DFT results

compound  symmetry  system  functional  remark  result  observed
ZnGa2SnN4  Pm, No. 6  -  SOGGA11  -  bulk modulus 167 GPa  -
WTa6  I4/mmm  -  EAM (force field)  -  lowest optical-branch frequency at the BZ center (negative for an imaginary mode) 64.59 cm⁻¹  -
wolframite InNbO4  -  (001) biaxial strain, ε = -2%  DFT-HSE06  -  maximum first-shell O–neighbour separation r_max 2.119 Å; out-of-plane strain ε_⊥ for the (001) orientation 1.863 %  -
BaAu2GeS2Se2  P21212  on the lattice of SrAu2GeS2Se2  DFT-r2SCAN  -  m_e* 0.30 m_e  -
Yb4P2O  I4/mmm, No. 139  -  DFT-PBEsol  4f levels left out  calculated E_g (direct) 0.963 eV  -
HfRuBr6  P-31m  -  DFT-r2SCAN  doubtful  m_e* 1.53 m_e  -
Y2ScInN4  Cmmm, No. 65  -  PBE0  -  calculated E_g 2.58 eV  -
Hg3AsI3  Pm, No. 6  -  mBJ  -  calculated E_g (direct) 0.933 eV  -
C14H16N2O6  P-1, No. 2  under 4 GPa pressure  DD-r2SCANH  -  calculated E_g 3.03 eV  -
HfVN2  Pmmn, No. 59  -  PET-OMat-S (machine-learned potential)  not the ground state; without LO-TO splitting  ω_max(Γ) 597 cm⁻¹  -
RbY2TlSe4  P-6m2, No. 187  -  LAK  -  hole effective mass m_h* harmonically averaged over directions 0.905 m_e  -
BaLaNiPO6  Cm, No. 8  -  DFT-PBEsol  -  magnetic moment per atom 0.20 Bohr magnetons per atom  -
SnBiS  C2/m, No. 12  -  rev-vdW-DF2  -  average volume per atom 30.1 Å³ per atom  -
CaSc2FeO6  R-3, No. 148  -  DFT-HSE06  -  ρ 3.987 g cm⁻³; average nearest-neighbor distance 1.972 Å; lattice constant a 5.500 Å; length of lattice vector c 13.44 Å; ⟨d⟩ from the Ca site to its 6 NNs 2.320 Å  -
Li4Eu4GaSn3  P63mc  -  PBE+U  -  largest on-site spin moment 6.770 μB  -
Sc2FeZn4Ge2  I4/mmm, No. 139  at the lattice parameters of Sc2FeAl4Ge2  DFT-PBEsol  -  magnetic moment per atom 0.22 Bohr magnetons per atom  -
PtZn7  Fm-3m, No. 225  -  DFT-r2SCAN  -  average volume per atom 14.0 Å³ per atom  -
C28H18N2O2  P21/c  at 1.5 GPa  r2SCAN+D3(BJ)  -  lowest optical-branch frequency at the BZ center (negative for an imaginary mode) 25.79 cm⁻¹  -
Cd4MgHgSe4Te2  Pmm2, No. 25  under 6 GPa pressure  DFT-HSE06  -  lattice constant a 4.308 Å; unit-cell edge length b 4.308 Å; length of lattice vector c 17.89 Å; ρ 6.229 g cm⁻³; average nearest-neighbor distance 2.591 Å; shortest center-to-vertex distance in the Cd coordination polyhedron 2.582 Å  -
TaCo2In  P4/mmm, No. 123  -  DFT-PBEsol  -  electronic density of states near the Fermi level (within about 0.2 eV) 0.806 states/eV per atom; mean Fermi velocity ⟨v_F⟩ 2.369 10⁵ m/s; spin polarization near the Fermi level -33.13 %; largest on-site spin moment 0.620 μB  -
GaB4As3PSb  P1, No. 1  under 3 GPa pressure  DFT-HSE06  -  average volume per atom 15.1 Å³ per atom  -
As2Se3  C2/m  at 3 GPa  HSE06+D3  -  calculated E_g 0.92 eV  As2Se3 (amorphous) at ambient pressure: optical gap 1.76 eV (300 K, liquid quenched)
TiV2C2  R-3m, No. 166  -  optB88-vdW  -  electronic density of states near the Fermi level (within about 0.2 eV) 0.375 states/eV per atom  -
ZrMnGe  P-62m, No. 189  -  DFT-PBEsol  -  ρ 7.563 g cm⁻³; average nearest-neighbor distance 2.588 Å; lattice constant a 6.635 Å; length of lattice vector c 3.780 Å; ⟨d⟩ from the Zr site to its 11 NNs 2.898 Å  -
C6H7N3O3  P21/c, No. 14  (001) biaxial strain, ε = +0.8%  rVV10  doubtful  hole effective mass m_h* harmonically averaged over directions 5.034 m_e  -
Li2Si3O7  Pbcm, No. 57  uniaxial strain ε = +0.8% along [100]  DFT-PBEsol  -  m_e* 0.55 m_e  -
Er6In2N  Fm-3m  on the lattice of La6In2N  v2-sregTM  doubtful  electronic density of states near the Fermi level (within about 0.2 eV) 2.018 states/eV per atom  -
V3W2  R-3m, No. 166  -  DFT-PBEsol  -  electronic density of states near the Fermi level (within about 0.2 eV) 1.059 states/eV per atom  -
Ga2BN3  Imm2, No. 44  under 2.5 GPa pressure  DFT-PBEsol  -  average volume per atom 9.2 Å³ per atom  -
SnPbGe4Si10  Amm2  -  DFT-r2SCAN  -  maximum first-shell Pb–neighbour separation r_max 2.614 Å  -
NbMoRuIr5  Pmm2  -  DFT-HSE06  doubtful: it includes the strain energy of another functional's geometry  enthalpy of formation -0.54 eV atom⁻¹  -
ordered Sn0.5Ge2.5N4  F-43m, No. 216  at the lattice parameters of SnSi5N8  GLLB-SC  -  hole effective mass m_h* harmonically averaged over directions 1.069 m_e  -